Calculated properties

Crystal, Theory, Remark, "Reaction energy relative to isolated adsorbed species, without coadsorbate interactions [eV]"
decomposition of adsorbed CHCC to adsorbed CH and adsorbed C2 on Co/Si-terminated CoSi(100), r²SCAN+rVV10//rev-vdW-DF2, not checked against measurements; the slab's lower magnetic state isn't used, 0.30